First-principles data

A tungsten-for-palladium substitution (W_Pd) in A15 PdV3 (substitution level 1/8) was studied in DFT-HSE06, where its density of electronic states g(E) within roughly 0.4 eV on either side of the Fermi level equals 0.719 states/eV per atom.
The neutral hafnium vacancy (V_Hf) in hafnium oxide Hf6O (R-3) (periodic cell with 28 atoms) was studied in DFT-r2SCAN, where its density of electronic states g(E) within roughly 0.4 eV on either side of the Fermi level equals 0.621 states/eV per atom.
Within DFT-HSE06, Nb2ZrVB3 (Cm) is found to have a density of electronic states g(E) within roughly 0.4 eV on either side of the Fermi level of 0.361 states/eV per atom, a G_VRH of 110.9 GPa, a Young's modulus (Voigt–Reuss–Hill average) of 276.5 GPa, a highest Γ-point phonon frequency of the simulation cell of 692.5 1/cm, a formation energy referenced to the C2/m phases of Nb2V2B3 and Nb2Zr2B3 of 66.65 meV/atom and a νH of 0.247.
A manganese-for-molybdenum substitution (Mn_Mo) (next to 8 Mo) in NbMo3 intermetallic (Fm-3m) (doped with 16.7% manganese) was studied in r2SCAN+rVV10 (remark: doubtful: the average over energy may be far from the value at the Fermi level itself, and can even change the other way), where its density of electronic states g(E) within roughly 0.4 eV on either side of the Fermi level equals 0.602 states/eV per atom.
Within DFT-r2SCAN, the neutral cobalt vacancy (V_Co) in Fe2CoPt9 intermetallic (P4/mmm) (periodic cell with 48 atoms) (remark: not the ground state) is found to have a density of electronic states g(E) within roughly 0.4 eV on either side of the Fermi level of 0.762 states/eV per atom, a spin polarization ratio near the Fermi energy of -16.43 % and a max. atomic spin moment ms of 3.578 Bohr magnetons.
Within DFT-r2SCAN, Ti4Nb4Zn (I4/mmm) is found to have a density of electronic states g(E) within roughly 0.4 eV on either side of the Fermi level of 1.238 states/eV per atom.
Within DFT-r2SCAN, a silver-for-titanium substitution (Ag_Ti) (7-fold site) in titanium boride Ti3B4 (C2/m) (substitution level 1/15) is found to have a density of electronic states g(E) within roughly 0.4 eV on either side of the Fermi level of 0.348 states/eV per atom.
D019 Ir3Mo was studied in HSE12s+SOC, where its density of electronic states g(E) within roughly 0.4 eV on either side of the Fermi level equals 0.496 states/eV per atom.